Calculated properties

DD-PBE0 gives O interstitial in amorphous In-Ga-Zn-O (In:Ga:Zn = 1:4:1) (at a site where it rests at charge 0 as a peroxide ion, with O bonded to Ga at 1.90 Å, Zn at 2.00 Å, and O bonded to Ga at 2.00 Å, Ga at 2.18 Å, Fermi level at the conduction band minimum, against ½O2) (remark: a learned potential made the glass; not checked against measurements, and a related check on crystals missed; one site in one model) a formation energy at charge 0 of 1.40 eV and a formation energy at charge -2 of -3.13 eV. RPBE//rev-vdW-DF2 predicts that CH2OH adsorbed on Mo/Si-terminated tetragonal MoSi2(110) (remark: the same calculation in rev-vdW-DF2 missed its lab check) has an E_f [CH4(g)/H2O(g)/H2(g) reference] of 1.76 eV. rev-vdW-DF2 predicts that MoH2(cyclo[CCHCHCHCH])Cp adsorbed on Si-terminated Mo5Si3(110) (remark: this method missed its lab check) has an E_form (ref. Mo(s), CH4(g), H2(g)) of 9.82 eV. optB88-vdW//rev-vdW-DF2 predicts that SiHCH3 adsorbate on the silicon-terminated (111) face of TiSi2 in the C54 structure (remark: the same calculation in rev-vdW-DF2 missed its lab check) has an E_f [CH4(g)/SiH4(g)/H2(g) reference] of -0.11 eV. HISS gives O interstitial in amorphous In-Ga-Zn-O (In:Ga:Zn = 1:2:1) (at a site where it rests at charge 0 as a peroxide ion, with O bonded to Zn at 2.04 Å, Zn at 2.04 Å, Zn at 2.05 Å, and O bonded to Ga at 2.01 Å, In at 2.20 Å, Fermi level at the conduction band minimum, against ½O2) (remark: a learned potential made the glass; not checked against measurements, and a related check on crystals missed; one site in one model) a formation energy at charge 0 of 0.67 eV. HISS gives interstitial O in amorphous In-Ga-Zn oxide (In:Ga:Zn = 2:1:2) (mean over sites, Fermi level at the conduction band minimum, against ½O2) (remark: a learned potential made the glass; not checked against measurements, and a related check on crystals missed) a formation energy at charge 0 of 0.79 eV and a formation energy at charge -2 of -1.48 eV. DFT-HSE06 gives V_C near SiO2/4H-SiC on the polar (0001) and (000-1) faces (3.1 Å into the 4H-SiC from interface 2, the C face, (000-1), of 4H-SiC against SiO2, at a site bonded to 4 Si, Fermi level at the VBM of 4H-SiC, against graphite) (remark: one site in one model; the carrier is trapped on other atoms nearby; not checked against measurements) a formation energy of the defect with charge q = 0 of 4.48 eV. RPBE//rev-vdW-DF2 gives nickel adatom on the silicon-terminated NiSi2(111) surface (remark: the same calculation in rev-vdW-DF2 missed its lab check) a formation energy referenced to solid Ni of -0.40 eV. rev-vdW-DF2 gives AlH(N(CH3)2) adsorbed on Al-terminated Al3Ta(110) (remark: this method missed its lab check) a formation energy relative to Al(s), CH4(g), NH3(g) and H2(g) of 0.52 eV. DFT-HSE06 predicts that amorphous InGaZnO4 (quenching rate = 3 K/ps) with one O atom replaced by N (O site originally coordinated by Ga (1.84 Å) and two In (2.06, 2.12 Å), EF at the CBM, referenced to ½N2 and ½O2) (remark: a learned potential made the glass; not checked against measurements, and a related check on crystals missed; one site in one model) has a formation energy at charge +1 of 5.70 eV and a formation energy at charge -1 of 3.69 eV. rev-vdW-DF2 gives cyclo[C(CCH2)CHCH(O)CHCH] adsorbed on Ru(10-11) (remark: this method missed its lab check) an E_f [CH4(g)/H2O(g)/H2(g) reference] of 5.60 eV. optB88-vdW//rev-vdW-DF2 gives HfCl on Si-terminated HfSi(210) (b < c < a setting) (remark: the same calculation in rev-vdW-DF2 missed its lab check) an E_form (ref. Hf(s), HCl(g), H2(g)) of -1.31 eV. RPBE//rev-vdW-DF2 predicts that CH3C(CH2)C(CH2)CH2(ads) on RuAl(100) with Al termination (remark: the same calculation in rev-vdW-DF2 missed its lab check) has a formation energy relative to CH4(g) and H2(g) of 6.12 eV. r2SCAN+rVV10//rev-vdW-DF2 predicts that CCHCCHC(ads) on Co(0001) (remark: the same calculation in rev-vdW-DF2 missed its lab check; its magnetic state may differ from rev-vdW-DF2's) has a formation energy relative to CH4(g) and H2(g) of 7.60 eV. DD-PBE0 predicts that an interstitial O2 molecule in amorphous Ga-Zn oxide (Ga:Zn = 1:5) (at a site beside a void where it rests at charge 0 as a triplet O2 molecule, with O bonded to no metal, and O bonded to Zn at 2.46 Å, Fermi level at the conduction band minimum, against O2 gas) (remark: a learned potential made the glass; not checked against measurements, and a related check on crystals missed; without dispersion; one site in one model; includes a lasting rearrangement of the glass) has a formation energy at charge -1 of -0.74 eV and a formation energy at charge -2 of -1.62 eV. rev-vdW-DF2 predicts that the CH3CCHCCH3 adsorbate on the Al/Rh-terminated RhAl(110) facet (remark: this method missed its lab check) has a formation energy relative to CH4(g) and H2(g) of 4.71 eV. DFT-r2SCAN predicts that a Si vacancy near the interface of SiO2 on Si(001) under 1.5% biaxial compression (2.1 Å into the Si from interface 1, at a site bonded to 4 Si, Fermi level at the VBM of Si, against Si) (remark: one site in one model; not checked against measurements) has a formation energy of the defect with charge q = +1 of 1.93 eV, a formation energy of the defect with charge q = 0 of 2.10 eV, a formation energy of the defect with charge q = -1 of 2.36 eV and a formation energy of the defect with charge q = -2 of 3.08 eV. DFT-r2SCAN predicts that interstitial hydrogen close to the interface between Al2O3 and GaN(0001) (2.0 Å into the amorphous Al2O3 from interface 2, the N face, (000-1), of GaN against Al2O3, bonded to 1 O at charge +1, bonded to 2 Al at charge -1, Fermi level at the VBM of GaN, against H2 molecules) (remark: one site in one model; its depth differs with its charge; not checked against measurements) has a formation energy of the defect with charge q = -1 of 2.91 eV. RPBE//rev-vdW-DF2 predicts that SiClCH3 adsorbed on Cu(111) (remark: the same calculation in rev-vdW-DF2 missed its lab check) has an E_f (vs. CH4(g), SiH4(g), HCl(g), H2(g)) of -0.18 eV. DFT-HSE06 gives a silicon vacancy (V_Si) in the vicinity of the Si(001)-HfO2 interface (0.3 Å into the Si from interface 1, the upper (001) face of Si against HfO2, at a site bonded to 2 O + 2 Si, Fermi level at the VBM of Si, against Si) (remark: one site in one model; includes a wider rearrangement of the stack; not checked against measurements) a formation energy of the defect with charge q = 0 of 2.74 eV. r2SCAN+rVV10//rev-vdW-DF2 predicts that SiH3SiH2* on Rh(111) at an acac precoverage of 1.9 nm⁻² (1.57 nm² cell, acac: acetylacetonate) (remark: the same calculation in rev-vdW-DF2 missed its lab check on clean surfaces; a bond is so stretched that an adsorbate may be little more than its pieces; an adsorbed state may be short-lived; the slab's lower magnetic state isn't used) has a formation energy relative to SiH4(g) and H2(g) of -4.51 eV. DD-PBE0 gives F interstitial in amorphous In-Ga-Zn-O (In:Ga:Zn = 2:2:1) (fluoride site in the -1 state, F bound to 2 In (2.13, 2.16 Å), EF at the CB edge, ref. ½F2) (remark: a learned potential made the glass; not checked against measurements; one site in one model) a formation energy at charge -1 of -3.41 eV. DFT-r2SCAN gives interstitial O in amorphous In-Ga-O with an In/Ga atomic ratio of 3/1 (at a site where it rests at charge 0 as a peroxide ion, with O bonded to In at 2.11 Å, In at 2.13 Å, and O bonded to In at 2.12 Å, Ga at 2.14 Å, Fermi level at the conduction band minimum, against ½O2) (remark: a learned potential made the glass; not checked against measurements, and a related check on crystals missed; one site in one model; includes a lasting rearrangement of the glass) a formation energy at charge 0 of 1.10 eV. DFT-HSE06 predicts that hydrogen-occupied oxygen vacancy (one H) in a-In-Ga-Zn-O, metal atomic ratio In:Ga:Zn = 1:1:2 (mean over 6 sites with 1 In + 1 Ga + 2 Zn around the site, Fermi level at the conduction band minimum, against ½O2 and ½H2) (remark: a learned potential made the glass; not checked against measurements) has a formation energy at charge +1 of 3.29 eV.